| Formula | Space group | Theory | Bulk modulus [GPa] | measured |
|---|---|---|---|---|
| ScIrSb | No. 216 | r2SCAN+rVV10 | 140 | - |
| Hf3Nb3N | No. 227 | DFT (r2SCAN) | 163 | - |
| Ba2LaPd9 | No. 166 | DFT (r2SCAN) | 103 | - |
| Ca2SiSe4 | Pnma | r2SCAN+rVV10 | 40 | - |
| MnNi4Zn3 | No. 139 | DFT (r2SCAN) | 166 | - |
| Mg2HgZn2Se5 | No. 119 | DFT (r2SCAN) | 55 | - |
| Ta3GaSi | No. 65 | DFT (r2SCAN) | 212 | - |
| Ca4(CN2)N2 | Pnma | DFT (r2SCAN) | 72 | - |
| LaZn3Si | I4mm | DFT (r2SCAN) | 85 | - |
| ZnTe | No. 181 | r2SCAN+rVV10 | 57 | ZnTe (zincblende, F-43m): bulk modulus 51 GPa |
| LiPt3B | No. 189 | DFT-PBEsol | 202 | - |
| PrVO3 | No. 14 | r2SCAN+U | 183 | - |
| Th6MnHg2 | No. 189 | DFT (r2SCAN) | 63 | - |
| Na6MgO4 | No. 186 | r2SCAN+rVV10 | 60 | - |
| Gd3YO6 | No. 148 | DFT (r2SCAN) | 142 | - |
| InS | No. 58 | DFT (r2SCAN) | 27 | - |
| face-centered cubic Ni | - | DFT-PBEsol | 231 | bulk modulus 180 GPa (fcc) |
| ZrCuSiAs-type LaZnAsO | - | DFT (r2SCAN) | 75 | - |
| PrAsO3 | No. 11 | DFT (r2SCAN) | 113 | - |
| CaFeC | No. 129 | r2SCAN+rVV10 | 64 | - |
| Pt5PbSi | No. 123 | DFT (r2SCAN) | 200 | - |
| CaPdF4 | No. 140 | r2SCAN+rVV10 | 91 | - |
| Ca2Au6Sb | No. 147 | DFT (r2SCAN) | 88 | - |
| CaMg4Zn2 | Cmmm | r2SCAN+rVV10 | 43 | - |
| Zr6NiGa2 | No. 189 | DFT (r2SCAN) | 114 | - |
| Li2MgFeSi5O13 | No. 2 | DFT (r2SCAN) | 80 | - |
| Cu2ScTe3 | No. 12 | DFT (r2SCAN) | 40 | - |
| Sr7Mg16CdO24 | Fmm2 | DFT (r2SCAN) | 121 | - |
| Ca6Ga7O16 | No. 220 | DFT (r2SCAN) | 96 | - |
| U3Zr5N8 | No. 166 | DFT (r2SCAN) | 237 | - |
| Ca2InSn | No. 38 | DFT (r2SCAN) | 39 | - |
| La2Ni2Ag | No. 65 | r2SCAN+rVV10 | 69 | - |